First-principles data

interstitial fluorine in an amorphous HfO2 stack between TiN(001) electrodes (2.2 Å into the electrode, measured from interface 1, 8.6×10¹³/cm²) was studied in LAK (remark: one site in one model; the defect moves or rebonds away from this site; only metastable here; another form of the defect shifts it differently; only its sign was checked against measurements), where its electron injection barrier shift (positive = EWF increase) equals 0.01 eV.